[DD-PBE0 on HSE06 geometries] beta-Si₃N₄, Tc-on-Si substitution, charge -2, spin 1/2, about C1 symmetry, nucleus: Tc with 5 N at 1.96 to 2.45 Å, part of the defect and with the most spin (remark: transition-metal guests' couplings missed their lab check; the orbital term is left out, and may be large): isotropic ⁹⁹Tc hyperfine coupling a = -249 MHz, axial ⁹⁹Tc hyperfine coupling b (A∥ = a + 2b) = -114 MHz